| Compound | Space group | System | Functional | Result |
|---|---|---|---|---|
| V4PS8 | F-43m | In substituting for V, 1 in 8 | BEEF-vdW | density of states within about 0.4 eV of the Fermi energy 0.531 states/eV per atom; spin polarization around the Fermi energy -3.35 %; maximum atom-resolved spin moment 0.507 μB |
| Rb₄CuAu₃O₈ | No. 8 | - | r²SCAN | average volume per atom 21 Å³ per atom |